Calculated properties

the reaction Ru(chd)(CO)2* → Ru(CO)2* + chd* on Ru(10-11) (chd: 1,3-cyclohexadiene) was studied in r²SCAN+rVV10//rev-vdW-DF2 (remark: this method puts whole depositions too far uphill), where its reaction energy for separately adsorbed reactants and products equals -0.68 eV.
The reaction HfCl4 → HfCl3* + Cl* on Mo(110) with a (2×1) overlayer of 0.5 ML O in threefold hollow sites (1.12 nm² supercell) was studied in r²SCAN+rVV10 (remark: not checked against measurements), where its reaction energy before product desorption, relative to the separated reactants equals -2.81 eV.
The reaction O-H* + Mo(NMe2)4 → O-Mo(NMe2)3* + HNMe2 (Mo(NMe2)4 = tetrakis(dimethylamido)molybdenum) on methylated a-SiO2 representing SiOCH, with surface densities of 2.8 nm⁻² for Si-CH3 and 1.4 nm⁻² for OH (1.45 nm² supercell) was studied in rev-vdW-DF2//r²SCAN+rVV10 (remark: not checked against measurements; its electronic state is in doubt; one patch of a glass that a learned potential made; the slab may have a lower form), where its reaction energy before product desorption, relative to the separated reactants equals -1.10 eV and its desorption energy of the gaseous by-product equals 0.42 eV.
Within RPBE//r²SCAN+rVV10, the reaction Si2H5* → SiH2* + SiH3* (decomposition of an adsorbed fragment; the group's SiH3 moves to a surface Si atom that is three or more bonds from its site, and its Si atom bonds to a surface Si atom that is two bonds from its site) at the two atoms of one dimer (Si-Si2H5 and Si-H) on otherwise adsorbate-free Si(001)-(2×1) (2.36 nm² surface cell) (remark: not checked against measurements) is found to have an E_rxn to the product, at the best site located of -0.81 eV.